Calculated properties

HCl adsorbed on W(110) | rev-vdW-DF2 | ΔE_ZPE,ads 0.03 eV | Bader net charge Q_ads -0.01 e | ΔΦ upon adsorption (1 adsorbate per 1.14 nm²) -0.44 eV | harmonic ν_max of the adsorbate 2636 cm-1
gallium mononitride (space group P6₃mc), interstitial H at the inversion domain boundary of the type IDB* on (10-10), net charge +1 e | PBEsol on r2SCAN geometries (remark: not checked against measurements) | segregation energy for the most stable site in the planar fault, with negative values meaning binding -0.546 eV
F on O's site in amorphous Ga-Zn oxide (Ga:Zn = 2:1), at an O site originally bonded to Ga at 1.85 Å, Ga at 1.92 Å, Zn at 2.20 Å, Zn at 2.24 Å, Fermi level at the conduction band minimum, against ½F2 and ½O2 | HISS (remark: a learned potential made the glass; not checked against measurements; one site in one model; may include the glass's own relaxation) | E_form, charge state +1 0.19 eV
lone V adatom on a suspended 1H-MoS₂ sheet, one layer thick, with a 21.8° tilt boundary of pentagons and heptagons with S-S bonds | r2SCAN+rVV10 (remark: this method missed its lab check) | maximum binding energy over all sites, relative to the free atom (positive = bound) 6.82 eV | E_TS (through-sheet penetration, free atom = 0) -4.76 eV | adsorption energy at the most stable site relative to bulk V, negative if more stable than the bulk -1.91 eV | ΔE_TS for passing through the sheet (ref. bulk V) 0.15 eV | ΔE_min (ref. adatom on pristine sheet) -4.38 eV | relative energy of the pass-through transition state (zero: adatom on pristine sheet) -2.32 eV
HBr-mediated In–Sb bond scission in the InSb model cluster In(OH)₂(H₂O)-SbH₂ in water, reactants plus 3 explicit H2O, preformed etchant complex conc. 1 M, direct non-adduct route | PBE0-D3(BJ)/SMD//B3LYP-D4 (remark: this method missed its lab check; the change with temperature is unreliable; a lower path may exist; the metal has fewer neighbors than in many solids, so may react far more easily than its film; the metal may hold too few waters; ωB97M-V's barriers on metals are below measured ones) | log10 of the per-bond transition state theory rate in s⁻¹ at 80 °C with 1 M preformed etchant complex -8.6
β-Si₃N₄(0001) slab capped with 6.0 NH₂/nm² and 6.0 NH/nm², etch step (*N)2(*NH)Ge(NH2) + HF(g) + H2O(g) → (*N)2(*NH)GeF + H2O(g) + NH3(g) (HF replacing NH2, with H2O as the proton's relay; Ge in place of the reacting Si atom), lateral cell size: 1.50 nm² | transition-state theory on r2SCAN+rVV10 (remark: this method missed its lab check on barriers) | log10 of the forward rate constant (s⁻¹) at 25 °C, starting from the adsorbed reactant -1.8 | log10 of the forward rate constant (s⁻¹) at 250 °C, starting from the adsorbed reactant 4.2 | log10 of the forward rate constant (s⁻¹) at 600 °C, starting from the adsorbed reactant 7.3
wurtzite ZnO co-doped with Li (4.17% of cation sites) and In (4.17% of cation sites), zero stress, one Zn₄₄Li₂In₂O₄₈ SQS supercell, coherent switching path through the planar layered-hexagonal structure | HSE06 on r2SCAN+rVV10 geometries (remark: not checked against measurements) | ferroelectric switching energy barrier 110.3 meV per formula unit
HfO₂(1̄11) (monoclinic, hydroxylated, 2.3 terminal OH nm⁻² + 2.3 bridging OH nm⁻²), F atom (in FN; bonded to N) of reacted NF3 (split into FN (on O) and 2 × F (on Hf)), adsorbate coverage of 0.76 per nm² | r2SCAN+rVV10 (remark: other products may be lower) | bond length d(F-N) 1.47 Å | z coordinate relative to the highest non-hydrogen atom of the slab without adsorbate 2.6 Å
otherwise H-terminated Si(001)-(2×1), reaction GeH3CH3(g) → GeH2CH3* + H* (dissociative adsorption) at the two atoms of one dimer (bare Si and bare Si), 2.36 nm² simulation cell | transition-state theory on r2SCAN+rVV10 (remark: this method missed its lab check on barriers) | decadic logarithm of the rate per available site in 1/s, from the gas phase over the barrier, at 1 Torr and 400 °C 2.8 | decadic logarithm of the rate per available site in 1/s, from the gas phase over the barrier, at 1 Torr and 600 °C 2.6 | decadic logarithm of the rate per available site in 1/s, from the gas phase over the barrier, at 1 Torr and 800 °C 2.5 | decadic logarithm of the rate per available site in 1/s, from the gas phase over the barrier, at 1 Torr and 1000 °C 2.4 | base-10 logarithm of the rate constant (s⁻¹) at 400 °C, with the adsorbed state as the initial state 9.9 | base-10 logarithm of the rate constant (s⁻¹) at 600 °C, with the adsorbed state as the initial state 10.4
amorphous SiCN:H dielectric whose H atomic fraction is 39% (represented by Si₃₆N₂₂C₂₈H₅₄), reaction Si-H + CH3OH → Si-OCH3 + H2 of one molecule with one Si-H bond, at one 1.49 Å bond picked for a low product, with the attacked Si bonded to 1 H, 1 N and 2 C, and the leaving H to 1 Si, at the transition state | r2SCAN+rVV10 (remark: the glass is a bond-switching model) | Bader charge on the attacked Si atom 2.88 e | Bader charge q(H) of the leaving atom -0.62 e | q_Bader(O of the molecule) -1.28 e | Bader charge on the transferred H atom 0.56 e
clean TiN(100) surface with an adsorbed W_6 cluster, no reaction with the surface | r2SCAN+rVV10 (remark: this method missed its lab check; a larger cell may hold a lower, longer shape; the program warned about an electronic state) | energy of the heaped or upright form less the flat-lying form 0.23 eV
one Al atom on free-standing monolayer 1T-ZrS2 with two S vacancies, one in each face and as close as they can be, where it lands | r2SCAN+rVV10 (remark: the spin state depends on the k-mesh) | local magnetic moment on the Al atom from Hirshfeld partitioning 0.06 μ_B | total spin moment M_tot 3 μ_B
cleavage of the Si–Cl bond in Si(SiH₃)₃–Cl (a cluster model of halogen-etched silicon) by H₃PO₄ in aqueous solution, microsolvated by 3 extra waters, 1 mol/L etchant, associative route | r2SCAN-D4/SMD//B3LYP-D4 (remark: this method missed its lab check; no saddle was found, so a constrained structure stands in for it) | ΔG of TS2 vs. separated reactants (Si–Cl cleavage, 25 °C) 70.6 kJ mol⁻¹
aqueous cleavage of the Si-N bond of SiCl(OH)2-NHSiH3 (a cluster model of nitride with leftover Cl) by acid hydrolysis with H3O⁺, microsolvated by 3 extra waters, 1 mol/L etchant, associative route | B3LYP-D4/C-PCM (remark: this method missed its lab check; ωB97M-V's Si-N barriers are far below those from measured etch rates) | rise in G at 25 °C evaluated between the same two points as the ωB97M-V barrier 61.5 kJ mol⁻¹
CaF2-type nickel disilicide, diffusion of interstitial oxygen, path: the lowest for long-range travel | GGA-PBEsol (remark: not checked against measurements) | migration barrier at a hydrostatic volumetric strain of -1.5% 0.695 eV | migration barrier at a hydrostatic volumetric strain of +1.5% 0.775 eV | diffusion barrier with -2% equibiaxial strain applied in the (001) plane (most favourable orientation) 0.729 eV | diffusion barrier with +2% equibiaxial strain applied in the (001) plane (most favourable orientation) 0.811 eV | minimum hopping barrier among orientations at ε = -1% under uniaxial stress σ ∥ [100] 0.746 eV | minimum hopping barrier among orientations at ε = +1% under uniaxial stress σ ∥ [100] 0.750 eV
hydroxylated α-Al2O3(0001), with 15.3 bridging OH per nm², Br atom (bonded to B; accepting 2 H bonds from O; one of 3 alike) of intact adsorbed BBr3, coverage 0.73 per nm² | r2SCAN+rVV10 (remark: a bond of the surface opens) | bond length d(Br-B) 2.06 Å | shortest H···acceptor distance among hydrogen bonds accepted from O 2.43 Å | z coordinate relative to the highest non-hydrogen atom of the slab without adsorbate 2.8 Å
the gas-phase reaction Ni(CH2CHCH2)2 → Ni(CH2CHCH2) + CH2CHCH2 | a collision-limit estimate on ωB97M(2)//PBE0-D3(BJ) with Lindemann falloff (remark: not checked against measurements; far from the other functionals) | log₁₀ k_ub (s⁻¹), upper bound at T = 300 °C and p(N₂) = 100 Pa -17.7
monoclinic zirconium(IV) oxide, V_O-C_O complex, ground-state configuration in each charge state | r²SCAN (remark: not checked against measurements) | minimum eigenvalue of the elastic dipole tensor P(q = -2), electron chemical potential at the VBM (positive for a defect that expands the host) 3.0 eV | intermediate principal value of the elastic dipole tensor (positive = expansive) for charge state -2, Fermi level at the VBM 5.6 eV | maximum principal elastic dipole, charge -2, E_F − E_VBM = 0 (positive for expansion) 15.3 eV
gaseous Rh(OH)⁻, anion of: hydroxorhodium | ωB97M-V//ωB97X-D3(BJ) (remark: a ground state's spin is unsure; spin-contaminated) | spin multiplicity of the ground state 2
amorphous InGaZnO₄ quenched at 3 K/ps, O atom (bonded to 2 Ga and 1 Zn; 3.94 Å from the defect) at an O vacancy (charge +2; the missing O was bonded to 1 In, 1 Ga and 2 Zn; nearest metals Zn at 2.1 Å, Zn at 2.2 Å, Ga at 2.2 Å, In at 2.3 Å and Ga at 2.9 Å) | r²SCAN (remark: not checked against measurements; a learned potential made the glass; without the cell's charged background, about 0.2 eV higher per unit of positive charge; with the core hole its sign may differ) | initial-state O 1s binding energy relative to the average for oxygen in the defect-free film -0.35 eV | initial-state O 1s core-level shift (CLS) from the same atom's binding energy in the pristine structure 0.22 eV
a-SiO₂ with a surface OH coverage of 4.1 per nm², reaction Ru(tmm)(CO)3 → Ru(tmm)(CO)2* + CO (Ru(tmm)(CO)3 = tricarbonyl(trimethylenemethane)ruthenium) at a full inhibitor layer of CF3COOH (bound by CF3COOH + OH* → C2O2F3* + H2O; 3.4 per nm²), 1.45 nm² periodic slab model | rev-vdW-DF2//r2SCAN+rVV10 (remark: not checked against measurements; one patch of a glass that a learned potential made; the slab has a lower form) | ΔE, separated reactants → adsorbed products 1.67 eV
gaseous NbFCl, name: chlorofluoroniobium | r2SCAN-D4//ωB97X-D3(BJ) (remark: the doublet is spin-contaminated, so the true gap may differ much) | doublet–quartet electronic energy gap (E_D − E_Q) 0.51 eV
amorphous phase of In-Ga-Zn-O with 2:1:1 cation stoichiometry, Zn atom (neighbours O at 1.95, 2.03 and 2.05 Å; H at 1.65 Å; nearest metal Zn at 2.97 Å; 1.65 Å from the defect) at an O vacancy holding one H (charge +1; as H on metal; the missing O was bonded to 1 In, 1 Ga and 1 Zn; nearest metals Zn at 1.7 Å, In at 2.1 Å, Ga at 2.5 Å, Ga at 3.0 Å and Zn at 3.6 Å) | HSE06 ΔSCF on r2SCAN geometries (remark: not checked against measurements; a learned potential made the glass; includes a lasting rearrangement of the glass; without the cell's charged background, about 0.2 eV higher per unit of positive charge) | Zn 2p core-level binding energy shift relative to the Zn average in the defect-free film 0.33 eV
WCl₆* → WCl₅* + Cl* on the Si-terminated tetragonal WSi₂(112) surface | rev-vdW-DF2 (remark: this method puts whole depositions too far uphill) | ΔE_rxn (species adsorbed separately) -1.60 eV
the gas-phase ion-pair formation e⁻ + GaMe2(NiPr2) → GaMe2⁻ + NiPr2⁺ (rearranged) + e⁻ | r2SCAN-D4//ωB97X-D3(BJ) (remark: not checked against measurements) | thermochemical threshold at 0 K 7.46 eV
N_Ni in NiSi(111) (Ni/Si-terminated, site depth 1.7 Å), lattice constants ordered b < a < c, nitrogen displaced from the site upon relaxation | r2SCAN+rVV10 on rescaled rev-vdW-DF2 geometries (remark: the same calculation in rev-vdW-DF2 missed its lab check on pure metals) | substitution energy ΔE_sub (N source: NH₃ gas minus 3/2 H₂, Ni sink: bulk ferromagnetic Ni) 1.35 eV | segregation energy relative to the equivalent site 4.0 Å below the surface (negative if this site is favored) -1.11 eV
an SnS-type monolayer of SnS, relaxed from a polar start | GGA-PBEsol (remark: not checked against measurements) | length of the armchair lattice vector 4.088 Å | lattice period along the zigzag axis 4.045 Å | height difference h between the uppermost and lowermost atomic planes 2.83 Å | in-plane polar displacement of the cations along the armchair (AC) direction 0.146 Å | 2D polarisation P_∥ parallel to the layer 138 pC/m | effective charge per metal atom averaged over the polar displacement 4.9 e
short-circuited Ru(0001)/Hf₀.₅Zr₀.₅O₂(111)/Ru(0001) capacitor with a polar Pca2_1 film, 6 cation planes thick, ordered alloy, hcp Ru strained to fit the film, abrupt single-domain model, polarization counted from cubic fluorite, polarized from bottom to top, with one added H atom just above cation plane 5 from the bottom (by its place in the cubic fluorite), one per 45 Å², neutral cell, planes counted from the interface that the polarization points away from | r2SCAN+rVV10 (remark: not checked against measurements) | defect-induced band shift in cation layer 1 with respect to the Fermi level -0.03 eV | defect-induced band shift in cation layer 2 with respect to the Fermi level -0.08 eV | defect-induced band shift in cation layer 3 with respect to the Fermi level -0.15 eV | defect-induced band shift in cation layer 4 with respect to the Fermi level -0.21 eV | defect-induced band shift in cation layer 5 with respect to the Fermi level -0.29 eV | defect-induced band shift in cation layer 6 with respect to the Fermi level -0.12 eV
Ir1 Sn1 Zr1 (space group P6̄2m), DFT-r2SCAN optimised crystal structure | r2SCAN + spin-orbit coupling + Boltzmann transport with a constant mean free path (remark: the same calculation in r2SCAN missed its lab check; so anisotropic that a polycrystal's value can lie far from the mean; numerically unsure, as it hardly conducts in one direction) | weak-field ordinary Hall coefficient at 295 K with the magnetic field along the a axis 16.5 ×10⁻¹⁰ m³/C | ordinary part of the weak-field Hall coefficient at 295 K for H//c (R_H < 0 if electron-like) 217 ×10⁻¹⁰ m³/C | direction-averaged ordinary low-field Hall coefficient R_H at 295 K (negative for electrons) 83.3 ×10⁻¹⁰ m³/C
a single Ru adatom on bare NiAl(110) | transition-state theory on RPBE with r2SCAN+rVV10's prefactor (remark: the same calculation in r2SCAN+rVV10 missed its lab check on barriers) | single-path hopping rate in the most favourable direction at 25 °C 9200 s⁻¹ | single-path hopping rate in the most favourable direction at 100 °C 480000 s⁻¹ | single-path hopping rate in the most favourable direction at 250 °C 4.4e+07 s⁻¹ | single-path hopping rate in the most favourable direction at 400 °C 5.4e+08 s⁻¹
M-phase (P21/c) Hf₀.₅Zr₀.₅O₂ (001) film with 6 layers of metal ions and vacuum on both sides, interleaved Hf and Zr planes, top and bottom surfaces each with 2 HCl adsorbed per 27 Å² cell | one-shot HSE06 on r2SCAN+rVV10 orbitals and geometries (remark: not checked against measurements; sensitive to the arrangement of H; the k-mesh can miss a band edge) | ionisation potential referenced to the higher of the two faces' vacuum levels 8.81 eV | IE (lower-E_vac face) 8.64 eV | electron affinity χ on the side with the higher vacuum level 4.21 eV | electron affinity (EA) on the lower-vacuum-level side 4.05 eV | computed band gap (counting any surface states) 4.60 eV
Ni4B3 (space group Pnma) | RPBE//rev-vdW-DF2 (remark: not checked against measurements) | harmonic formation free energy at 200 °C -0.285 eV/atom | harmonic formation free energy at 300 °C -0.288 eV/atom | harmonic formation free energy at 400 °C -0.290 eV/atom